Computed values

DFT-HSE06 predicts that the point defect Os_{Al} in corundum (aluminium oxide) (M_tot = 3 μ_B at q = +2, M_tot = 2 μ_B at q = +1) (remark: such barriers missed their lab check, and real ones can be far lower) has a classical activation energy for hole capture at charge +1, from the CC diagram of 0.37 eV and a hole capture barrier from Marcus theory (initial charge state +1) of 0.35 eV. HSE06 on r2SCAN+rVV10 geometries gives HfO2:Sr (Pca2₁, 3.12% cation-site substitution, 1.56% of O sites vacant for charge balance) ((111) film biaxially strained by 0%, one Hf31SrO63 SQS, P reversal in 32 f.u., lowest path found, path unconstrained) (remark: not checked against measurements) a transition-state energy for polarization switching, relative to the initial polar state of 48.0 meV per formula unit. r2SCAN on HSE06 geometries predicts that the point defect Ti_{i} in monoclinic hafnium dioxide (charge +3, spin 1/2, about C1 symmetry, nucleus: O with 1 Ti at 1.97 Å and 3 Hf at 2.14 to 2.23 Å, 1.97 Å from the atom with the most spin) has a ¹⁷O CQ of -1.21 MHz and an atomic spin population (Voronoi partitioning) of 0.026 electrons. DFT-PBEsol gives substitutional Cr (Rh site) at the 1/2⟨110⟩ dislocation of edge character in metallic rhodium (Fm-3m) (slip vector 1/2⟨110⟩ on (111), line sense along ⟨112⟩, one defect per 9.3 Å of dislocation length) (remark: the same calculation in r2SCAN missed its lab check in other metals) a defect–dislocation interaction energy, with attraction counted as positive of 0.19 eV.